Within r2SCAN, an O atom (bonded to 2 In and 2 Zn; 3.40 Å from the defect) at an O vacancy holding one H (charge +1; as H on metal; the missing O was bonded to 1 Ga and 2 Zn; nearest metals Ga at 1.9 Å, Zn at 2.1 Å, Zn at 2.2 Å, Zn at 3.0 Å and Ga at 3.0 Å) in low-density a-InGaZnO$_4$ (ρ = 5.24 g/cm³) (remark: not checked against measurements; a learned potential made the glass; includes a lasting rearrangement of the glass; without the cell's charged background, about 0.2 eV higher per unit of positive charge; with the core hole its sign may differ) is found to have an O 1s XPS binding energy shift (initial-state approximation) referenced to the mean of all O sites in the defect-free film of -0.26 eV and a defect-induced initial-state shift in the O 1s binding energy of the same atom of 0.19 eV.